DFT results

- third transition state in the aqueous cleavage of the Ge-Ge bond of Ge(OH)2F-GeH3 (a cluster model of germanium) by water, 3 further explicit waters, in pure water, associative path; at this point: H transfer: ωB97M-V/SMD//B3LYP-D4 intrinsic atomic orbital partial charge on the central germanium atom 1.85 e, IAO-derived partial atomic charge on the Ge being displaced -0.20 e
- TS3 structure on the aqueous-phase pathway for Ge–Si scission of Ge(SiH3)(OH)2-SiH3 (a molecular model of SiGe) by the OH⁻ anion, 6 further explicit waters, etchant at 1 mol/L, associative path; at this point: H transfer: ωB97M-V/SMD//B3LYP-D4 intrinsic atomic orbital partial charge on the central germanium atom 1.29 e, IAO-derived partial atomic charge on the Si being displaced -0.04 e